{"formula": "(110) CuPd2 surface", "sg": "I4/mmm", "case": "9.6-Å-thick slab", "xc": "r²SCAN+SOC", "remark": "doubtful: it includes the strain energy of another functional's geometry", "surface energy [J/m2]": 1.76}
{"formula": "Ba2Se3", "sg": "Cmc21", "case": "(010) surface, 17.6 Å film", "xc": "LDA", "remark": "doubtful: it includes the strain energy of another functional's geometry", "surface energy [J/m2]": 0.51}
{"formula": "(100) CdHg2SSe2 surface", "sg": "Cmc21", "case": "12.8-Å-thick slab", "xc": "HSE06", "surface energy [J/m2]": 0.13}
{"formula": "diiron carbide (Fe2C)", "sg": "Pbcm", "case": "(010)-oriented surface, 9.7-Å-thick slab", "xc": "PBEsol", "surface energy [J/m2]": 3.38}
{"formula": "(100) GaInPSb surface", "sg": "Pmm2", "case": "14.7-Å-thick slab", "xc": "SOGGA", "remark": "doubtful: it includes the strain energy of another functional's geometry", "surface energy [J/m2]": 0.42}
{"formula": "(001) AlPtSc surface", "sg": "Pnma", "case": "11.3-Å-thick slab", "xc": "r²SCAN+SOC", "remark": "doubtful: it includes the strain energy of another functional's geometry", "surface energy [J/m2]": 1.74}
{"formula": "(11-20) BaPd2Sb2Zr surface", "sg": "P-3m1", "case": "9.1-Å-thick slab", "xc": "PET-OMAD-S (machine-learned potential)", "surface energy [J/m2]": 0.95}
{"formula": "(001) ordered In0.5Al0.5Se surface", "sg": "C2/c", "case": "17.2-Å-thick slab", "xc": "PBEsol", "surface energy [J/m2]": 0.49}
{"formula": "(001) NiPt8 surface", "sg": "I4/mmm", "case": "5.8-Å-thick slab", "xc": "PBEsol", "surface energy [J/m2]": 2.28}
{"formula": "(100) Nb2Si2V surface", "sg": "P4/mbm", "case": "13.0-Å-thick slab", "xc": "PET-OMat-S (machine-learned potential)", "surface energy [J/m2]": 2.47}
{"formula": "(010) SSe2Sr3 surface", "sg": "Immm", "case": "12.3-Å-thick slab", "xc": "MACE-MPA-0+D3(BJ) (machine-learned potential)", "surface energy [J/m2]": 0.56}
{"formula": "BaAgF6", "sg": "C2/m", "case": "(010) surface, 3.8 Å film", "xc": "LDA", "remark": "doubtful", "surface energy [J/m2]": 0.43}
{"formula": "(11-20) CoNiSn4 surface", "sg": "R-3m", "case": "8.7-Å-thick slab", "xc": "r²SCAN", "surface energy [J/m2]": 0.87}
{"formula": "Rb2SnZn2Te4", "sg": "C2/m", "case": "(010) surface, 8.9 Å film", "xc": "HSE06", "surface energy [J/m2]": 0.22}
{"formula": "(001) Au6Cu5In surface", "sg": "P2/m", "case": "13.3-Å-thick slab", "xc": "r²SCAN", "surface energy [J/m2]": 1.22}
{"formula": "MgBeZnTe3", "sg": "P3m1", "case": "(11-20) surface, 6.4 Å film", "xc": "HISS+SOC", "remark": "doubtful: it includes the strain energy of another functional's geometry", "surface energy [J/m2]": 0.33}